Within r2SCAN+U, Na₂Fe₁₁O₁₇ (space group #166) is found to have an E_f of -1.69 eV/atom.

CsMnPdCl₅ (space group #74) was studied in DFT (PBE), where its E_f equals -1.10 eV/atom.

Within DFT (r2SCAN), ordered CoAs₁.₅P₁.₅ (space group #148) is found to have an E_f of -0.36 eV/atom.

Mn₂O(PO₄) (space group #15) was studied in DFT (r2SCAN), where its E_f equals -2.25 eV/atom.

Within r2SCAN+rVV10, MnPtO₃ (space group #62) is found to have an E_f of -1.18 eV/atom.

Within DFT (r2SCAN), Li₅TiAg₄ (space group #129) is found to have an E_f of -0.12 eV/atom.

La2YNi3Sn3 (space group C2/m) was studied in DFT (r2SCAN), where its E_f equals -0.62 eV/atom.

BeTe₂ (space group #113) was studied in rVV10, where its E_f equals -0.13 eV/atom.

SrNb2O6 (space group Amm2) was studied in r2SCAN+U, where its E_f equals -3.19 eV/atom.

PbMg(CO3)2 (space group R-3) was studied in r2SCAN+rVV10, where its E_f equals -1.90 eV/atom.

Ag₅Cd₂O₆ (space group #162) was studied in DFT (r2SCAN), where its E_f equals -0.38 eV/atom.

Within DFT (r2SCAN), MgPt4Cd2Zn (space group P4/mmm) is found to have an E_f of -0.60 eV/atom.

Within r2SCAN+D4, Ir₄Se₃Br₆ (space group #1) is found to have an E_f of -0.33 eV/atom.

NaBeP (space group #194) was studied in hybrid DFT (HSE06), where its E_f equals -0.54 eV/atom.

As measured, Co2TiO4 (Fd-3m) has a formation enthalpy of -1447 kJ/mol, or -2.1428 eV/atom (298 K). spinel Co2TiO4 (space group Fd-3m) was studied in r2SCAN+U+rVV10, where its E_f equals -2.11 eV/atom.

Within r2SCANh, Li₂CuPO₄ (space group #121) is found to have an E_f of -2.16 eV/atom.

NaCo3Se6 (space group P-31m) was studied in DFT (PBEsol), where its E_f equals -0.43 eV/atom.

Within DFT (PBE), Cs₄HfTe₄ (space group #215) is found to have an E_f of -1.03 eV/atom.

PdSe₂ (space group #15) was studied in optB86b-vdW, where its E_f equals -0.29 eV/atom.

Within r2SCAN+U, FeSnF₄ (space group #79) is found to have an E_f of -2.30 eV/atom.

AlZrGe₂N₅ (space group #160) was studied in DFT (r2SCAN), where its E_f equals -0.79 eV/atom.

Hf₂NiBe (space group #38) was studied in DFT (r2SCAN), where its E_f equals -0.28 eV/atom.

Within DFT (PBE), Cs3GdI2Cl4 (space group C2/c) is found to have an E_f of -1.99 eV/atom.

YZr₂B₃ (space group #63) was studied in DFT (r2SCAN), where its E_f equals -0.71 eV/atom.